1. BaFe2PAs (I4mm), (100) surface, 5.7 Å film: DFT (PBE) (remark: doubtful) calculated band gap 0.00 eV
2. Sn$_2$Pb$_3$Ge$_5$ (C2, monoclinic): PBE+D3(BJ) calculated band gap 0.00 eV